{"compound": "F/Al(110) at a coverage of 13.3 atoms/nm²", "system": "recoil ejection of AlF from the surface, AlF kicked as a unit along the outward surface normal, shared ligands included, bound by 1 Al-Al, 5 Al-F and 1 F-Al bonds, Al 2.37 Å below the topmost atom, 0.90 nm² supercell, T = 0 K, one 12.36 eV recoil trajectory", "method": "r2SCAN molecular dynamics", "rise of the AlF (at 7.68 fs) [Å]": 0.53, "rise of the AlF (at 16.6 fs) [Å]": 1.06, "rise of the AlF (at 27.33 fs) [Å]": 1.57, "rise of the AlF (at 39.33 fs) [Å]": 2.02, "rise of the AlF (at 55.7 fs) [Å]": 2.51, "rise of the AlF (at 76.85 fs) [Å]": 3.04}